Computed values

* YAG (Al$_{5}$Y$_{3}$O$_{12}$), niobium replacing yttrium (Nb$_{\mathrm{Y}}$): HSE06 nearest-neighbour Nb–O distance, charge state -1 2.33 angstrom, off-centre displacement of the Nb atom at charge -1 0.00 angstrom